At the DFT (r2SCAN) level, a Zn atom (bonded to 5 O and 1 H; to 4 O without the defect; 1.91 Å from the defect) at interstitial H (charge -1; as H on metal; nearest metals Zn at 1.6 Å, Zn at 1.9 Å, Ga at 2.5 Å, Zn at 2.6 Å and Ga at 3.0 Å) in amorphous multicomponent oxide with In, Ga and Zn cations in a mole ratio of 1:1:2 (remark: not checked against measurements; a learned potential made the glass; usually not the lowest form at this charge; without the cell's charged background, about 0.2 eV higher per unit of positive charge; with the core hole its sign may differ) shows an initial-state Zn 1s core-level binding energy shift relative to the Zn average in the defect-free film of -0.20 eV and an initial-state Zn 1s core-level binding energy shift relative to the same atom in the defect-free structure of -0.13 eV.
According to DFT (r2SCAN), a Zn atom (bonded to 3 O and 1 H; to 4 O without the defect; 1.95 Å from the defect) at an O vacancy holding two H (charge 0; as two H on metals; the missing O was bonded to 2 In, 1 Ga and 1 Zn; nearest metals In at 2.0 Å, Ga at 2.3 Å, Zn at 2.6 Å, In at 2.6 Å and Zn at 3.5 Å) in low-density amorphous InGaZnO4 (4.75 g/cm³) (remark: not checked against measurements; a learned potential made the glass; includes a lasting rearrangement of the glass; with the core hole its sign may differ) has an initial-state Zn 1s core-level binding energy shift relative to the Zn average in the defect-free film of 0.32 eV and an initial-state Zn 1s core-level binding energy shift relative to the same atom in the defect-free structure of 0.51 eV.
At the DFT (r2SCAN) level, a Zn atom (bonded to 4 O; 3.74 Å from the defect) at interstitial H (charge +1; as a hydroxyl; nearest metals Zn at 2.3 Å, Zn at 2.5 Å, Zn at 2.5 Å, Zn at 2.5 Å and In at 2.6 Å) in amorphous In-Zn-O with In:Zn = 1:3 (remark: not checked against measurements; a learned potential made the glass; without the cell's charged background, about 0.2 eV higher per unit of positive charge; with the core hole its sign may differ) shows an initial-state Zn 1s core-level binding energy shift relative to the Zn average in the defect-free film of -0.13 eV and an initial-state Zn 1s core-level binding energy shift relative to the same atom in the defect-free structure of 0.07 eV.
According to DFT (r2SCAN), a Zn atom (bonded to 4 O; 3.85 Å from the defect) at an O vacancy (charge 0; the missing O was bonded to 1 In and 3 Zn; nearest metals Zn at 1.6 Å, In at 1.6 Å, Zn at 2.2 Å, Zn at 2.8 Å and In at 3.3 Å) in amorphous In-Zn-O with In:Zn = 1:2 (remark: not checked against measurements; a learned potential made the glass; it may ionize in a larger cell; with the core hole its sign may differ) has an initial-state Zn 1s core-level binding energy shift relative to the Zn average in the defect-free film of 0.16 eV and an initial-state Zn 1s core-level binding energy shift relative to the same atom in the defect-free structure of 0.16 eV.
At the DFT (r2SCAN) level, a Zn atom (neighbours O at 1.92, 1.93, 1.93 and 2.25 Å; nearest metal In at 3.23 Å; 2.86 Å from the defect) at interstitial H (charge +1; as a hydroxyl; nearest metals In at 2.5 Å, In at 2.6 Å, Zn at 2.7 Å, In at 2.8 Å and Zn at 2.9 Å) in amorphous In-Zn-O with In:Zn = 2:1 (remark: not checked against measurements; a learned potential made the glass; without the cell's charged background, about 0.2 eV higher per unit of positive charge; with the core hole its sign may differ) shows an initial-state Zn 1s core-level binding energy shift relative to the Zn average in the defect-free film of 0.15 eV and an initial-state Zn 1s core-level binding energy shift relative to the same atom in the defect-free structure of 0.30 eV.
At the DFT (r2SCAN) level, a Zn atom (bonded to 4 O; 3.84 Å from the defect) at an O vacancy holding one H (charge -1; as H on metal; the missing O was bonded to 1 Ga and 2 Zn; nearest metals Zn at 1.3 Å, Zn at 2.0 Å, Ga at 2.7 Å, Ga at 3.2 Å and Ga at 3.4 Å) in amorphous Ga-Zn oxide (Ga:Zn = 1:2) (remark: not checked against measurements; a learned potential made the glass; metals trap two of the electrons, and in HSE06 such forms are almost never as stable as charge +1; without the cell's charged background, about 0.2 eV higher per unit of positive charge; with the core hole its sign may differ) shows an initial-state Zn 1s core-level binding energy shift relative to the Zn average in the defect-free film of -0.43 eV and an initial-state Zn 1s core-level binding energy shift relative to the same atom in the defect-free structure of -0.10 eV.
At the DFT (r2SCAN) level, a Zn atom (bonded to 3 O; to 4 O without the defect; 1.75 Å from the defect) at an O vacancy (charge 0; the missing O was bonded to 1 In and 3 Zn; nearest metals Zn at 1.7 Å, In at 1.8 Å, Zn at 2.1 Å, Zn at 2.2 Å and Zn at 3.2 Å) in amorphous In-Zn-O with In:Zn = 1:5 (remark: not checked against measurements; a learned potential made the glass; includes a lasting rearrangement of the glass; with the core hole its sign may differ) shows an initial-state Zn 1s core-level binding energy shift relative to the Zn average in the defect-free film of 1.11 eV and an initial-state Zn 1s core-level binding energy shift relative to the same atom in the defect-free structure of 0.99 eV.
According to DFT (r2SCAN), a Zn atom (bonded to 4 O; 2.95 Å from the defect) at an O vacancy (charge +2; the missing O was bonded to 3 Ga; nearest metals Ga at 1.8 Å, Ga at 2.2 Å, Ga at 2.5 Å, Zn at 2.9 Å and Zn at 3.8 Å) in amorphous Ga-Zn-O with Ga:Zn = 1:1 (remark: not checked against measurements; a learned potential made the glass; includes a lasting rearrangement of the glass; without the cell's charged background, about 0.2 eV higher per unit of positive charge; with the core hole its sign may differ) has an initial-state Zn 1s core-level binding energy shift relative to the Zn average in the defect-free film of -0.12 eV and an initial-state Zn 1s core-level binding energy shift relative to the same atom in the defect-free structure of 0.06 eV.
At the DFT (r2SCAN) level, a Zn atom (bonded to 4 O; 3.99 Å from the defect) at an O vacancy holding one H (charge -1; as H on metal; the missing O was bonded to 1 In and 2 Zn; nearest metals Zn at 1.2 Å, In at 1.8 Å, Zn at 2.0 Å, Zn at 3.2 Å and Zn at 3.3 Å) in amorphous multicomponent oxide with In, Ga and Zn cations in a mole ratio of 2:1:3 (remark: not checked against measurements; a learned potential made the glass; it may ionize in a larger cell; metals trap two of the electrons, and in HSE06 such forms are almost never as stable as charge +1; without the cell's charged background, about 0.2 eV higher per unit of positive charge; with the core hole its sign may differ) shows an initial-state Zn 1s core-level binding energy shift relative to the Zn average in the defect-free film of 0.01 eV and an initial-state Zn 1s core-level binding energy shift relative to the same atom in the defect-free structure of 0.32 eV.
At the DFT (r2SCAN) level, a Zn atom (bonded to 4 O; 3.30 Å from the defect) at interstitial H (charge -1; as H on metal; nearest metals Zn at 1.6 Å, In at 2.6 Å, Zn at 2.7 Å, Ga at 3.1 Å and Zn at 3.1 Å) in amorphous In-Ga-Zn oxide (In:Ga:Zn = 5:1:6) (remark: not checked against measurements; a learned potential made the glass; usually not the lowest form at this charge; includes a lasting rearrangement of the glass; without the cell's charged background, about 0.2 eV higher per unit of positive charge; with the core hole its sign may differ) shows an initial-state Zn 1s core-level binding energy shift relative to the Zn average in the defect-free film of -0.28 eV and an initial-state Zn 1s core-level binding energy shift relative to the same atom in the defect-free structure of 0.21 eV.
At the DFT (r2SCAN) level, a Zn atom (bonded to 4 O; 3.75 Å from the defect) at interstitial H (charge +1; as a hydroxyl; nearest metals Zn at 2.3 Å, Zn at 2.3 Å, Zn at 2.4 Å, Zn at 2.6 Å and Zn at 2.9 Å) in amorphous Ga-Zn oxide (Ga:Zn = 1:5) (remark: not checked against measurements; a learned potential made the glass; without the cell's charged background, about 0.2 eV higher per unit of positive charge; with the core hole its sign may differ) shows an initial-state Zn 1s core-level binding energy shift relative to the Zn average in the defect-free film of 0.34 eV and an initial-state Zn 1s core-level binding energy shift relative to the same atom in the defect-free structure of 0.04 eV.
At the DFT (r2SCAN) level, a Zn atom (neighbours O at 1.90, 1.96, 1.98 and 2.10 Å; nearest metal Ga at 2.89 Å; 2.66 Å from the defect) at an O vacancy (charge +2; the missing O was bonded to 2 Ga and 1 Zn; nearest metals Ga at 1.6 Å, Ga at 2.4 Å, Zn at 2.7 Å, Ga at 3.0 Å and Ga at 3.5 Å) in amorphous multicomponent oxide with In, Ga and Zn cations in a mole ratio of 1:4:1 (remark: not checked against measurements; a learned potential made the glass; includes a lasting rearrangement of the glass; without the cell's charged background, about 0.2 eV higher per unit of positive charge; with the core hole its sign may differ) shows an initial-state Zn 1s core-level binding energy shift relative to the Zn average in the defect-free film of 0.69 eV and an initial-state Zn 1s core-level binding energy shift relative to the same atom in the defect-free structure of 1.01 eV.
At the DFT (r2SCAN) level, a Zn atom (bonded to 4 O; 3.88 Å from the defect) at an O vacancy (charge 0; the missing O was bonded to 4 Zn; nearest metals Zn at 1.6 Å, Zn at 1.9 Å, Zn at 1.9 Å, Zn at 3.0 Å and In at 3.6 Å) in amorphous multicomponent oxide with In, Ga and Zn cations in a mole ratio of 1:1:4 (remark: not checked against measurements; a learned potential made the glass; with the core hole its sign may differ) shows an initial-state Zn 1s core-level binding energy shift relative to the Zn average in the defect-free film of 0.06 eV and an initial-state Zn 1s core-level binding energy shift relative to the same atom in the defect-free structure of -0.15 eV.
At the DFT (r2SCAN) level, a Zn atom (bonded to 4 O; 3.76 Å from the defect) at two interstitial H from a split H2 (charge 0; as one H on metal and a hydroxyl; the metals nearest to either H are Zn at 1.7 Å, Zn at 1.8 Å, Ga at 2.3 Å, Zn at 2.5 Å and In at 2.7 Å) in amorphous In-Ga-Zn oxide (In:Ga:Zn = 1:3:6) (remark: not checked against measurements; a learned potential made the glass; with the core hole its sign may differ) shows an initial-state Zn 1s core-level binding energy shift relative to the Zn average in the defect-free film of -0.07 eV and an initial-state Zn 1s core-level binding energy shift relative to the same atom in the defect-free structure of -0.04 eV.
At the DFT (r2SCAN) level, a Zn atom (bonded to 4 O; 3.95 Å from the defect) at an O vacancy with one H 4.2 Å away (charge +1; as H on metal; the missing O was bonded to 3 In and 1 Zn; the metals nearest to the vacant site are In at 2.0 Å, In at 2.3 Å, In at 2.5 Å, Zn at 2.6 Å and Zn at 2.6 Å) in amorphous In-Zn oxide (In:Zn = 1:1) (remark: not checked against measurements; a learned potential made the glass; without the cell's charged background, about 0.2 eV higher per unit of positive charge; with the core hole its sign may differ) shows an initial-state Zn 1s core-level binding energy shift relative to the Zn average in the defect-free film of -0.21 eV and an initial-state Zn 1s core-level binding energy shift relative to the same atom in the defect-free structure of -0.11 eV.